single interstitial Sb atom in a-SiBCN:H with 8% H, charge 0, mean over cells' lowest sites / r²SCAN (remark: this method missed its lab check; the glass is a bond-switching model; the guest binds to a flaw of the glass in some cells; an electronic state is unsure) / shortest interatomic distance from Sb 2.11 Å